Relaxed structures from a DFT study of an O vacancy near the interface of Si4O5N2 on Si(001)

They can include metastable forms and reference structures, such as a clean host or a free molecule. Learned potentials proposed many of the starting structures, and made any amorphous part.

A reaction's end (H7N22O53Si154, charge +1), relaxed in r2SCAN:
236
Lattice="11.5491 0 0 0 11.5491 0 -0.5436 -0.5228 28.8671" pbc="T T T"
O 10.948 7.25 0.16
O 0.39 11.38 0.283
O 3.293 11.385 0.299
Si 10.298 11.435 0.497
Si 2.187 3.591 0.645
Si 9.291 3.828 0.558
Si 4.926 11.32 0.638
Si 5.195 3.472 0.805
Si 4.653 7.364 0.842
Si 9.536 7.445 1.049
Si 2.314 7.595 1.023
Si 1.838 11.392 1.106
Si 9.554 1.797 1.815
O 5.71 8.197 1.759
Si 5.469 5.442 1.976
Si 1.765 5.543 2.015
Si 9.562 9.602 1.96
Si 5.482 1.597 2.084
Si 1.84 1.86 2.226
Si 9.354 5.502 2.23
Si 5.544 9.75 2.307
Si 1.828 9.454 2.356
Si 7.574 1.765 3.257
Si 11.355 1.884 3.406
Si 11.384 5.569 3.431
Si 7.37 5.656 3.421
Si 7.628 9.703 3.405
Si 3.639 5.57 3.481
Si 11.353 9.473 3.508
Si 3.705 1.752 3.615
Si 3.691 9.568 3.732
Si 7.487 3.69 4.729
Si 7.496 7.655 4.71
Si 11.372 -0.078 4.775
Si 7.591 -0.016 4.824
Si 11.349 7.517 4.808
Si 3.704 3.706 4.907
Si 11.376 3.719 4.863
Si 3.695 7.517 4.867
Si 3.659 -0.084 5.03
Si 9.406 7.56 6.139
Si 1.682 -0.092 6.239
Si 5.662 -0.101 6.22
Si 9.488 -0.072 6.191
Si 1.75 3.706 6.231
Si 5.642 3.697 6.217
Si 9.409 3.731 6.159
Si 1.731 7.546 6.181
Si 5.635 7.577 6.184
Si 9.418 5.655 7.542
Si 1.712 9.495 7.523
Si 9.443 9.508 7.507
Si 1.73 1.801 7.605
Si 5.625 1.789 7.593
Si 9.456 1.823 7.571
Si 1.744 5.646 7.579
Si 5.648 5.649 7.555
Si 5.615 9.503 7.551
Si 3.68 1.773 8.921
Si 7.537 1.778 8.943
Si 3.697 5.653 8.918
Si 11.354 5.652 8.927
Si 3.646 9.515 8.869
Si 7.537 9.509 8.909
Si 11.36 9.507 8.897
Si 11.369 1.804 8.954
Si 7.533 5.65 8.951
Si -0.174 -0.14 10.307
Si 3.657 -0.149 10.283
Si 7.522 -0.141 10.32
Si -0.173 3.716 10.296
Si 3.685 3.696 10.262
Si 7.522 3.7 10.278
Si -0.173 7.609 10.27
Si 3.66 7.616 10.255
Si 7.532 7.602 10.281
Si 1.772 3.676 11.639
Si 5.598 3.701 11.632
Si 9.438 3.66 11.619
Si 9.464 7.624 11.63
Si 5.583 7.677 11.611
Si 1.762 -0.152 11.687
Si 5.563 -0.144 11.662
Si 9.457 -0.139 11.681
Si 1.747 7.578 11.655
Si 9.481 5.63 12.844
Si 5.536 5.712 12.851
Si 5.56 1.772 13.019
Si 1.754 5.605 12.965
Si 1.745 1.771 13.062
Si 9.443 1.775 13.058
Si 1.802 9.48 13.081
Si 5.614 9.54 13.113
Si 9.449 9.511 13.076
Si 7.516 5.787 14.046
Si -0.214 5.45 14.253
Si 3.692 5.687 14.312
Si -0.184 1.721 14.446
Si 7.478 1.735 14.384
Si 3.672 1.825 14.442
Si -0.153 9.433 14.402
Si 3.711 9.474 14.53
Si 7.555 9.638 14.517
Si 7.325 3.868 15.289
Si -0.127 7.376 15.532
Si 7.525 7.562 15.594
Si -0.186 -0.226 15.816
Si 3.734 -0.089 15.825
Si -0.264 3.623 15.842
Si 3.61 3.82 15.752
Si 3.729 7.487 15.876
Si 7.618 -0.004 16.064
Si 9.063 3.862 16.752
Si 5.622 4.454 16.806
Si 9.483 7.093 16.776
Si 5.773 6.809 16.948
Si 1.681 6.889 16.934
Si 1.745 0.179 17.036
H 1.728 1.678 17.061
Si 1.703 4.379 17.076
Si 5.578 -0.034 17.323
N 9.277 5.435 17.41
Si 9.678 -0.037 17.484
O 8.303 2.767 17.793
O 1.365 7.854 18.237
O 5.362 10.118 18.225
N 5.649 1.349 18.448
O 6.04 3.961 18.355
N 9.768 7.635 18.421
O 6.267 6.986 18.512
O 9.468 10.237 18.471
O 10.24 1.111 18.551
Si 6.9 2.607 18.618
O 1.988 3.714 18.564
Si 9.692 6.006 18.943
Si 1.842 -0.054 19.372
Si 9.383 8.936 19.427
O 11.123 5.435 19.454
N 3.558 -0.103 19.636
O 3.413 8.667 19.578
Si 4.425 9.94 19.565
Si 1.803 8.376 19.695
Si 4.538 1.321 19.809
Si 7.125 7.063 19.883
Si 10.87 1.318 20.049
N 1.046 1.487 19.965
Si 1.922 3.038 20.041
N 7.796 8.661 20.024
O 7.398 2.326 20.127
N 8.47 5.917 20.12
N 1.184 9.99 20.075
N 3.481 2.524 20.598
O 1.349 7.099 20.684
O 7.561 -0.302 20.82
Si 0.439 5.699 20.807
O 10.361 9.026 20.775
O 5.409 9.703 20.83
O 10.617 0 20.948
O 10.143 2.502 20.897
H 6.141 6.834 20.943
O 1.314 4.294 20.984
Si 7.015 9.744 21.073
Si 7.045 1.184 21.245
Si -0.107 10.185 21.197
N 5.365 1.151 21.366
Si 9.001 5.635 21.718
N 10.731 5.875 22.014
H 2.888 0.521 22.112
Si 3.878 1.601 22.092
O 8.624 4.152 22.244
Si 9.252 2.664 22.261
O 7.994 1.649 22.471
O 8.093 6.673 22.578
O 7.32 9.268 22.614
O 0.523 10.32 22.705
Si 7.231 7.812 23.31
O 5.637 7.437 23.379
O 10.181 2.434 23.56
O 3.962 2.009 23.681
H 1.195 4.665 23.684
Si 10.96 6.162 23.69
O 10.82 7.743 24.075
Si 1.002 10.858 24.18
N 0.849 5.425 24.257
O 2.511 -0.108 24.387
H 7.196 4.278 24.393
O 3.229 8.112 24.383
O 9.663 5.535 24.469
O 0.047 0.524 24.642
Si 4.702 7.512 24.688
Si 3.581 0.991 24.93
Si 10.471 1.638 24.929
N 7.829 7.731 24.927
N 7.137 4.934 25.162
N 0.891 9.475 25.191
Si 8.403 6.091 25.306
O 4.604 6.007 25.362
Si 10.912 8.737 25.36
O 4.888 0.187 25.455
O 9.781 9.885 25.452
O 9.176 0.894 25.568
Si 2.186 8.461 25.6
Si 1.326 5.49 25.906
N 5.379 8.549 25.88
O 10.963 2.743 25.991
Si 7.061 8.809 26.042
N 7.258 10.52 26.043
Si 5.72 5.059 26.063
O 3.041 1.89 26.169
O 1.776 7.011 26.18
Si 8.89 11.001 26.241
O 2.475 4.419 26.294
Si 5.894 -0.161 26.69
N 5.097 3.639 26.749
O 10.866 7.875 26.724
O 2.949 9.189 26.826
N 8.866 6.118 26.947
Si 3.382 3.266 26.98
N 0.006 5.208 26.981
Si -0.396 3.576 27.349
Si 4.472 8.956 27.266
O 6.392 1.228 27.369
O 6.246 6.041 27.421
Si 10.48 6.463 27.424
O 7.441 8.345 27.567
H 5.443 6.702 27.707
O 9.209 11.024 27.833
Si 6.072 2.73 27.924
N 5.102 10.417 27.931
Si 7.717 6.797 27.991
O 0.741 2.797 28.178
O 4.505 7.545 28.188
O 7.465 3.409 28.388
O 9.921 3.613 28.362
H 1.356 7.28 28.491
N 3.186 3.114 28.707

A reaction's end (H7N22O53Si154, charge +1), relaxed in r2SCAN:
236
Lattice="11.5491 0 0 0 11.5491 0 -0.5436 -0.5228 28.8671" pbc="T T T"
O 10.948 7.26 0.155
O 0.396 11.364 0.286
O 3.301 11.366 0.3
Si 10.3 11.415 0.498
Si 9.313 3.814 0.561
Si 4.939 11.284 0.621
Si 2.102 3.602 0.714
Si 4.692 7.387 0.766
Si 5.29 3.461 0.856
Si 9.506 7.437 1.002
Si 2.34 7.562 1.018
Si 1.845 11.352 1.097
Si 9.562 1.783 1.813
O 5.706 8.139 1.804
Si 5.505 5.464 1.986
Si 9.565 9.577 1.95
Si 5.464 1.553 2.091
Si 1.744 5.556 2.06
Si 1.85 1.817 2.235
Si 9.363 5.507 2.215
Si 5.558 9.714 2.298
Si 1.837 9.42 2.353
Si 7.577 1.762 3.251
Si 11.353 1.876 3.408
Si 7.397 5.651 3.431
Si 7.638 9.692 3.398
Si 3.658 5.562 3.478
Si 11.363 5.566 3.455
Si 11.354 9.461 3.498
Si 3.706 1.75 3.632
Si 3.7 9.56 3.723
Si 7.492 3.683 4.731
Si 7.505 7.652 4.714
Si 7.587 -0.026 4.816
Si 11.35 7.518 4.817
Si 11.379 11.457 4.77
Si 3.709 3.707 4.915
Si 11.379 3.708 4.871
Si 3.701 7.514 4.865
Si 3.659 11.451 5.031
Si 9.408 7.558 6.147
Si 1.683 -0.099 6.24
Si 5.665 -0.106 6.22
Si 9.488 -0.075 6.183
Si 1.752 3.703 6.237
Si 5.649 3.692 6.221
Si 9.411 3.721 6.165
Si 1.737 7.54 6.182
Si 5.641 7.571 6.184
Si 9.42 5.649 7.544
Si 1.716 9.489 7.525
Si 9.444 9.508 7.508
Si 1.733 1.794 7.606
Si 5.627 1.782 7.594
Si 9.458 1.814 7.573
Si 1.746 5.644 7.583
Si 5.651 5.645 7.557
Si 5.616 9.498 7.551
Si 3.682 1.769 8.923
Si 7.538 1.773 8.945
Si 3.699 5.649 8.92
Si 11.355 5.649 8.93
Si 3.649 9.512 8.871
Si 7.538 9.507 8.91
Si 11.361 9.506 8.897
Si 11.371 1.8 8.955
Si 7.535 5.646 8.954
Si 3.658 -0.152 10.285
Si -0.172 -0.143 10.309
Si 7.522 -0.144 10.323
Si -0.172 3.712 10.297
Si 3.685 3.693 10.264
Si 7.523 3.696 10.279
Si -0.174 7.608 10.272
Si 3.661 7.613 10.257
Si 7.533 7.6 10.283
Si 1.772 3.674 11.64
Si 5.598 3.699 11.633
Si 9.438 3.657 11.62
Si 9.464 7.623 11.632
Si 5.583 7.676 11.613
Si 1.763 -0.154 11.689
Si 5.563 -0.146 11.665
Si 9.457 -0.14 11.683
Si 1.746 7.577 11.657
Si 9.48 5.628 12.845
Si 5.536 5.709 12.851
Si 5.56 1.771 13.021
Si 1.753 5.603 12.965
Si 1.744 1.77 13.065
Si 9.443 1.773 13.06
Si 1.802 9.479 13.083
Si 5.613 9.539 13.115
Si 9.448 9.511 13.08
Si 7.515 5.786 14.047
Si -0.216 5.448 14.255
Si 3.691 5.686 14.312
Si -0.185 1.72 14.448
Si 7.477 1.734 14.386
Si 3.671 1.825 14.444
Si -0.154 9.433 14.405
Si 3.71 9.475 14.533
Si 7.552 9.641 14.52
Si 7.322 3.867 15.29
Si -0.129 7.375 15.531
Si 7.522 7.562 15.592
Si -0.187 -0.226 15.819
Si 3.733 -0.087 15.828
Si -0.268 3.623 15.846
Si 3.607 3.821 15.753
Si 3.727 7.486 15.875
Si 7.614 -0.001 16.068
Si 9.058 3.863 16.755
Si 5.619 4.455 16.807
Si 9.479 7.094 16.774
Si 5.771 6.81 16.948
Si 1.679 6.889 16.933
Si 1.745 0.184 17.037
H 1.726 1.682 17.055
Si 1.701 4.379 17.078
Si 5.573 -0.029 17.331
N 9.272 5.437 17.407
Si 9.675 -0.032 17.487
O 8.296 2.77 17.798
O 1.363 7.859 18.231
O 5.355 10.122 18.229
O 6.034 3.964 18.357
N 9.76 7.639 18.418
O 10.236 1.119 18.549
N 5.643 1.352 18.459
O 6.263 6.99 18.509
O 9.462 10.241 18.471
Si 6.894 2.611 18.626
O 1.988 3.714 18.564
Si 9.685 6.009 18.942
Si 1.839 -0.049 19.374
O 11.119 5.439 19.446
Si 9.375 8.939 19.426
N 3.552 -0.098 19.645
O 3.407 8.672 19.577
Si 4.42 9.944 19.571
Si 1.798 8.38 19.691
Si 4.532 1.325 19.823
Si 7.119 7.067 19.885
N 1.04 1.491 19.966
Si 1.916 3.042 20.044
N 7.788 8.666 20.024
Si 10.863 1.323 20.05
O 7.39 2.33 20.135
N 8.463 5.92 20.116
N 1.176 9.994 20.066
N 3.473 2.53 20.607
O 1.342 7.104 20.677
O 7.549 -0.298 20.822
Si 0.431 5.705 20.801
O 10.357 9.026 20.77
O 5.403 9.706 20.834
O 10.604 0 20.938
O 10.14 2.505 20.905
H 6.132 6.836 20.941
O 1.309 4.3 20.982
Si 7.009 9.746 21.08
Si -0.114 10.189 21.188
Si 7.04 1.188 21.255
N 5.359 1.162 21.382
Si 8.994 5.641 21.716
N 10.726 5.881 22.005
H 2.884 0.53 22.125
Si 3.87 1.615 22.106
O 8.616 4.158 22.237
Si 9.246 2.673 22.269
O 7.994 1.651 22.477
O 8.093 6.685 22.57
O 7.317 9.272 22.617
O 0.526 10.337 22.689
Si 7.235 7.817 23.323
O 5.647 7.427 23.388
O 10.173 2.45 23.571
O 3.937 2.024 23.701
H 1.229 4.73 23.666
Si 10.947 6.18 23.68
O 10.799 7.761 24.053
N 0.847 5.463 24.25
Si 0.992 10.862 24.171
H 7.053 4.439 24.299
O 2.499 -0.097 24.397
O 3.236 8.095 24.36
O 9.665 5.54 24.462
O 0.04 0.531 24.63
Si 4.712 7.506 24.701
Si 3.586 0.977 24.933
Si 10.469 1.645 24.933
N 7.847 7.742 24.93
N 7.127 4.952 25.168
N 0.886 9.471 25.16
Si 8.404 6.086 25.314
Si 10.908 8.741 25.346
O 4.902 0.187 25.431
O 4.612 6.017 25.392
O 9.792 9.901 25.452
O 9.181 0.905 25.585
Si 2.2 8.481 25.571
Si 1.323 5.53 25.894
N 5.383 8.568 25.87
O 10.993 2.737 25.997
N 7.268 10.518 26.047
Si 7.064 8.798 26.056
O 3.072 1.865 26.221
Si 5.762 5.149 26.162
O 1.801 7.035 26.193
Si 8.893 11.003 26.244
O 2.474 4.429 26.251
Si 5.905 -0.161 26.674
N 5.109 3.659 26.747
O 10.883 7.876 26.707
O 2.964 9.277 26.742
Si 3.426 3.301 26.869
N 8.875 6.119 26.948
N 0.022 5.219 26.985
Si 4.463 8.978 27.249
O 6.393 1.241 27.339
Si -0.375 3.584 27.344
Si 10.471 6.476 27.418
O 6.297 5.941 27.498
O 7.448 8.331 27.57
O 9.215 11.026 27.838
Si 6.091 2.736 27.897
N 5.103 10.449 27.913
Si 7.644 6.752 27.97
O 0.784 2.805 28.175
O 4.391 7.717 28.26
O 7.494 3.365 28.389
O 9.965 3.593 28.385
H 1.341 7.246 28.5
N 3.192 3.365 28.73
H 3.267 4.39 28.827

A reaction's end (H7N22O53Si154, charge +1), relaxed in r2SCAN:
236
Lattice="11.5491 0 0 0 11.5491 0 -0.5436 -0.5228 28.8671" pbc="T T T"
O 10.929 7.288 0.157
O 0.404 11.343 0.289
O 3.318 11.316 0.327
Si 10.308 11.413 0.488
Si 2.192 3.568 0.641
Si 9.313 3.822 0.563
Si 4.96 11.266 0.62
H 5.095 6.035 0.676
Si 4.521 7.528 0.653
Si 5.212 3.388 0.801
Si 9.488 7.449 1.003
Si 2.217 7.555 1.005
Si 1.852 11.348 1.107
Si 9.574 1.779 1.806
O 5.599 8.017 1.767
Si 1.753 5.505 2.019
Si 9.571 9.576 1.955
Si 5.496 1.524 2.105
Si 1.847 1.827 2.213
Si 5.518 5.24 2.185
Si 9.389 5.508 2.213
Si 5.565 9.623 2.268
Si 1.829 9.417 2.366
Si 7.595 1.722 3.252
Si 11.365 1.856 3.403
Si 11.389 5.555 3.449
Si 7.636 9.638 3.384
Si 3.61 5.579 3.502
Si 7.459 5.624 3.479
Si 11.351 9.449 3.512
Si 3.707 1.724 3.61
Si 3.712 9.539 3.713
Si 7.508 3.627 4.749
Si 7.515 7.632 4.741
Si 7.582 -0.071 4.806
Si 11.36 7.501 4.82
Si 11.377 11.446 4.775
Si 3.713 3.676 4.905
Si 11.385 3.691 4.862
Si 3.703 7.516 4.888
Si 3.662 11.434 5.021
Si 9.483 -0.109 6.179
Si 1.755 3.688 6.233
Si 5.65 3.674 6.219
Si 9.429 3.697 6.175
Si 1.736 7.53 6.196
Si 9.425 7.536 6.16
Si 5.645 7.553 6.2
Si 1.688 11.43 6.236
Si 5.664 11.422 6.215
Si 1.719 9.479 7.534
Si 9.451 9.488 7.517
Si 1.741 1.776 7.601
Si 5.629 1.762 7.591
Si 9.459 1.783 7.57
Si 1.752 5.626 7.585
Si 5.655 5.624 7.563
Si 9.427 5.626 7.552
Si 5.62 9.485 7.558
Si 3.686 1.752 8.923
Si 7.54 1.757 8.943
Si 3.703 5.632 8.924
Si 11.362 5.63 8.934
Si 3.653 9.497 8.876
Si 7.543 9.491 8.914
Si 11.367 9.49 8.905
Si 11.377 1.778 8.95
Si 7.54 5.628 8.958
Si -0.167 -0.158 10.313
Si 3.663 -0.167 10.288
Si 7.526 -0.159 10.325
Si -0.168 3.691 10.295
Si 3.689 3.675 10.266
Si 7.526 3.678 10.28
Si -0.168 7.59 10.275
Si 3.665 7.597 10.259
Si 7.536 7.584 10.285
Si 9.442 3.642 11.62
Si 1.775 3.658 11.64
Si 5.602 3.684 11.634
Si 9.468 7.608 11.632
Si 5.587 7.662 11.615
Si 1.767 -0.168 11.692
Si 5.567 -0.159 11.668
Si 9.461 -0.152 11.684
Si 1.751 7.561 11.659
Si 9.483 5.614 12.843
Si 5.539 5.696 12.852
Si 5.564 1.759 13.024
Si 1.756 5.588 12.966
Si 1.748 1.757 13.066
Si 9.445 1.761 13.061
Si 1.805 9.464 13.084
Si 5.616 9.525 13.117
Si 9.451 9.497 13.078
Si 7.518 5.775 14.046
Si -0.214 5.437 14.254
Si 3.694 5.674 14.313
Si -0.183 1.71 14.448
Si 7.481 1.725 14.387
Si 3.674 1.814 14.445
Si -0.151 9.421 14.403
Si 3.713 9.462 14.533
Si 7.557 9.628 14.519
Si 7.326 3.859 15.29
Si -0.128 7.364 15.531
Si 7.527 7.551 15.592
Si -0.185 -0.237 15.816
Si 3.734 -0.099 15.826
Si -0.266 3.614 15.844
Si 3.609 3.81 15.754
Si 3.729 7.475 15.877
Si 7.618 -0.012 16.066
Si 9.062 3.858 16.756
Si 5.621 4.447 16.805
Si 9.482 7.086 16.779
Si 5.775 6.801 16.95
Si 1.679 6.882 16.936
Si 1.745 0.175 17.034
H 1.727 1.674 17.044
Si 1.7 4.373 17.075
Si 5.576 -0.04 17.326
N 9.278 5.43 17.413
Si 9.677 -0.039 17.482
O 8.297 2.76 17.789
O 1.361 7.848 18.234
O 5.355 10.111 18.223
N 5.645 1.344 18.446
O 6.037 3.956 18.353
N 9.763 7.634 18.419
O 10.24 1.119 18.535
O 6.271 6.979 18.509
O 9.463 10.236 18.468
Si 6.896 2.601 18.619
O 1.981 3.711 18.56
Si 9.689 6.006 18.949
Si 1.838 -0.053 19.371
Si 9.376 8.937 19.427
O 11.12 5.437 19.458
N 3.553 -0.104 19.631
O 3.404 8.666 19.573
Si 4.418 9.938 19.565
Si 1.795 8.375 19.694
Si 4.533 1.32 19.809
Si 7.123 7.062 19.888
Si 10.86 1.326 20.04
N 1.038 1.488 19.961
Si 1.916 3.039 20.04
N 7.789 8.663 20.021
O 7.396 2.321 20.125
N 8.469 5.921 20.125
N 1.174 9.992 20.062
N 3.476 2.526 20.588
O 1.341 7.101 20.684
O 7.549 -0.303 20.816
Si 0.433 5.7 20.814
O 10.358 9.027 20.771
O 5.401 9.7 20.827
O 10.592 -0.001 20.917
O 10.137 2.507 20.894
H 6.133 6.833 20.941
O 1.314 4.296 20.982
Si 7.006 9.743 21.076
Si 7.041 1.183 21.247
Si -0.117 10.197 21.184
N 5.36 1.158 21.365
Si 8.998 5.64 21.727
N 10.732 5.868 22.025
H 2.89 0.527 22.109
Si 3.871 1.615 22.09
O 8.611 4.155 22.235
Si 9.244 2.673 22.261
O 7.995 1.647 22.468
O 8.092 6.685 22.577
O 7.309 9.27 22.613
O 0.525 10.378 22.678
Si 7.226 7.816 23.322
O 5.639 7.418 23.38
O 10.174 2.453 23.559
O 3.938 2.051 23.668
H 1.269 4.766 23.702
Si 10.946 6.17 23.705
O 10.782 7.756 24.055
Si 0.993 10.896 24.165
H 7.032 4.427 24.346
N 0.85 5.474 24.292
O 3.22 8.093 24.339
O 2.5 -0.065 24.388
O 9.65 5.542 24.479
O 0.041 0.557 24.644
Si 4.7 7.516 24.689
Si 3.572 1.037 24.925
Si 10.47 1.673 24.935
N 7.831 7.754 24.931
N 0.866 9.487 25.127
N 7.104 4.969 25.198
Si 8.385 6.097 25.323
Si 10.892 8.758 25.33
O 4.902 0.257 25.43
O 4.599 6.045 25.41
O 9.778 9.92 25.427
Si 2.183 8.506 25.538
O 9.186 0.93 25.594
N 5.369 8.617 25.83
Si 1.338 5.556 25.94
O 10.973 2.787 25.983
Si 7.051 8.829 26.044
N 7.265 10.549 26.036
O 3.038 1.941 26.167
Si 5.731 5.162 26.192
O 1.8 7.08 26.215
Si 8.893 11.022 26.234
O 2.475 4.476 26.354
Si 5.918 -0.097 26.655
O 10.861 7.91 26.706
O 2.944 9.379 26.66
N 5.096 3.679 26.785
Si 3.397 3.307 26.991
N 0.003 5.258 26.997
N 8.851 6.151 26.958
Si 4.436 9.088 27.17
O 6.449 1.283 27.328
Si -0.386 3.618 27.341
Si 10.45 6.507 27.415
O 6.259 5.986 27.522
O 7.417 8.364 27.567
O 9.226 11.017 27.829
Si 6.092 2.762 27.906
N 5.097 10.512 27.887
Si 7.616 6.786 27.971
O 0.758 2.831 28.165
O 4.322 7.844 28.204
O 7.469 3.417 28.438
O 9.938 3.611 28.367
H 1.254 7.275 28.484
N 3.203 3.113 28.736

A reaction's end (H7N22O53Si154, charge +1), relaxed in r2SCAN:
236
Lattice="11.5491 0 0 0 11.5491 0 -0.5436 -0.5228 28.8671" pbc="T T T"
O 10.941 7.273 0.161
O 0.394 11.365 0.285
O 3.302 11.374 0.308
Si 10.299 11.427 0.484
Si 2.182 3.569 0.63
Si 9.298 3.823 0.559
Si 4.937 11.342 0.597
Si 4.652 7.315 0.74
Si 5.195 3.431 0.77
Si 9.499 7.438 1.002
Si 2.317 7.549 1.026
Si 1.841 11.373 1.101
Si 9.567 1.791 1.81
O 5.739 8.187 1.801
Si 9.568 9.585 1.941
Si 5.46 5.389 1.957
Si 1.754 5.512 2.015
Si 5.481 1.588 2.093
Si 1.837 1.843 2.22
Si 9.365 5.509 2.218
Si 1.837 9.428 2.339
Si 5.553 9.86 2.336
H 6.227 7.632 2.448
Si 7.583 1.762 3.248
Si 11.357 1.873 3.405
Si 7.385 5.634 3.415
Si 11.381 5.558 3.433
Si 7.659 9.725 3.414
Si 3.636 5.564 3.47
Si 11.357 9.464 3.496
Si 3.698 1.748 3.613
Si 3.686 9.568 3.729
Si 7.482 3.675 4.738
Si 7.5 7.651 4.722
Si 7.592 -0.001 4.839
Si 11.36 7.511 4.797
Si 11.378 11.46 4.769
Si 3.704 3.703 4.905
Si 11.376 3.709 4.862
Si 3.702 7.511 4.862
Si 3.657 -0.083 5.033
Si 9.424 7.558 6.137
Si 1.681 -0.097 6.24
Si 5.659 -0.102 6.226
Si 9.497 -0.075 6.192
Si 1.749 3.704 6.229
Si 5.636 3.692 6.221
Si 9.412 3.726 6.159
Si 1.735 7.546 6.178
Si 5.634 7.573 6.19
Si 9.418 5.651 7.54
Si 1.715 9.492 7.525
Si 9.443 9.507 7.508
Si 1.732 1.798 7.604
Si 5.624 1.786 7.598
Si 9.457 1.819 7.573
Si 1.748 5.644 7.576
Si 5.648 5.644 7.558
Si 5.615 9.502 7.555
Si 3.679 1.771 8.925
Si 7.538 1.775 8.944
Si 3.696 5.651 8.919
Si 11.356 5.652 8.924
Si 3.647 9.512 8.872
Si 7.538 9.506 8.911
Si 11.362 9.503 8.896
Si 11.372 1.803 8.954
Si 7.535 5.648 8.952
Si 3.658 -0.152 10.286
Si -0.173 -0.142 10.306
Si 7.523 -0.144 10.322
Si -0.171 3.716 10.294
Si 3.685 3.695 10.264
Si 7.523 3.698 10.278
Si -0.173 7.607 10.271
Si 3.66 7.614 10.257
Si 7.532 7.6 10.283
Si 1.771 3.676 11.64
Si 5.598 3.7 11.632
Si 9.439 3.659 11.619
Si 9.465 7.622 11.63
Si 5.583 7.676 11.613
Si 1.762 -0.155 11.688
Si 5.564 -0.146 11.665
Si 9.458 -0.141 11.681
Si 1.747 7.576 11.657
Si 9.481 5.629 12.844
Si 5.536 5.71 12.851
Si 5.561 1.772 13.02
Si 1.754 5.604 12.966
Si 1.744 1.77 13.063
Si 9.444 1.774 13.058
Si 1.801 9.478 13.082
Si 5.614 9.538 13.115
Si 9.449 9.509 13.077
Si 7.516 5.787 14.046
Si -0.215 5.449 14.254
Si 3.692 5.686 14.313
Si -0.185 1.719 14.446
Si 7.479 1.734 14.384
Si 3.672 1.823 14.442
Si -0.154 9.431 14.403
Si 3.711 9.472 14.531
Si 7.554 9.637 14.518
Si 7.325 3.868 15.287
Si -0.129 7.374 15.533
Si 7.525 7.56 15.594
Si -0.187 -0.228 15.816
Si 3.731 -0.091 15.825
Si -0.266 3.623 15.842
Si 3.608 3.819 15.752
Si 3.728 7.485 15.878
Si 7.618 -0.005 16.064
Si 9.062 3.862 16.752
Si 5.622 4.452 16.805
Si 9.481 7.091 16.779
Si 1.679 6.889 16.936
Si 1.743 0.177 17.036
Si 5.774 6.807 16.951
H 1.726 1.676 17.051
Si 1.701 4.379 17.076
Si 5.575 -0.037 17.322
N 9.276 5.434 17.411
Si 9.675 -0.039 17.485
O 8.3 2.763 17.785
O 1.36 7.855 18.235
O 5.358 10.114 18.219
N 5.645 1.348 18.44
O 6.04 3.958 18.351
N 9.763 7.635 18.421
O 10.238 1.113 18.543
O 6.27 6.982 18.511
O 9.461 10.234 18.468
Si 6.898 2.602 18.615
O 1.983 3.712 18.559
Si 9.689 6.006 18.948
Si 1.839 -0.055 19.374
Si 9.376 8.936 19.429
O 11.122 5.437 19.454
N 3.555 -0.104 19.627
O 3.408 8.667 19.57
Si 4.422 9.938 19.562
Si 1.799 8.376 19.696
Si 4.534 1.321 19.804
Si 7.122 7.06 19.889
Si 10.864 1.32 20.045
N 1.041 1.487 19.96
Si 1.918 3.038 20.039
N 7.79 8.66 20.024
O 7.4 2.317 20.119
N 8.468 5.918 20.123
N 1.179 9.991 20.073
N 3.478 2.524 20.588
O 1.346 7.099 20.681
O 7.555 -0.308 20.819
Si 0.434 5.699 20.811
O 10.358 9.026 20.772
O 5.404 9.701 20.826
O 10.606 -0.002 20.934
O 10.138 2.504 20.893
H 6.132 6.83 20.942
O 1.312 4.293 20.98
Si 7.008 9.739 21.079
Si 7.043 1.18 21.244
Si -0.113 10.188 21.196
N 5.363 1.154 21.357
Si 8.998 5.639 21.726
N 10.731 5.874 22.018
H 2.888 0.522 22.102
Si 3.875 1.605 22.086
O 8.619 4.152 22.236
Si 9.248 2.667 22.261
O 7.993 1.648 22.466
O 8.087 6.68 22.573
O 7.31 9.264 22.617
O 0.516 10.339 22.699
Si 7.228 7.812 23.328
O 5.639 7.426 23.401
O 10.182 2.433 23.553
O 3.954 2.02 23.669
H 1.213 4.688 23.699
Si 10.954 6.163 23.699
O 10.815 7.745 24.074
Si 0.999 10.869 24.178
H 7.048 4.411 24.327
N 0.848 5.439 24.271
O 2.51 -0.097 24.375
O 3.236 8.102 24.377
O 9.654 5.535 24.464
O 0.05 0.538 24.65
Si 4.705 7.5 24.716
Si 3.581 0.999 24.918
Si 10.467 1.648 24.929
N 7.84 7.738 24.934
N 7.113 4.949 25.182
N 0.891 9.478 25.174
Si 8.392 6.078 25.318
O 4.896 0.201 25.428
O 4.599 6.015 25.406
Si 10.914 8.743 25.354
O 9.79 9.898 25.441
O 9.176 0.9 25.568
Si 2.196 8.476 25.586
Si 1.33 5.513 25.919
N 5.378 8.558 25.893
O 10.95 2.761 25.988
N 7.264 10.514 26.04
Si 7.061 8.796 26.061
O 3.041 1.896 26.159
Si 5.739 5.128 26.176
O 1.786 7.033 26.197
Si 8.89 11.001 26.23
O 2.466 4.427 26.312
Si 5.907 -0.147 26.659
O 10.874 7.894 26.726
N 5.095 3.644 26.755
O 2.959 9.246 26.78
Si 3.393 3.273 26.964
N 0.006 5.228 26.992
N 8.867 6.125 26.952
O 6.42 1.24 27.332
Si -0.401 3.596 27.342
Si 4.468 8.982 27.268
Si 10.464 6.484 27.419
O 6.28 5.946 27.505
O 7.445 8.334 27.579
O 9.216 11.026 27.826
Si 6.08 2.731 27.891
N 5.103 10.464 27.911
Si 7.632 6.75 27.966
O 0.728 2.796 28.172
O 4.434 7.757 28.34
O 7.465 3.377 28.416
O 9.926 3.622 28.371
H 1.372 7.254 28.494
N 3.18 3.093 28.701
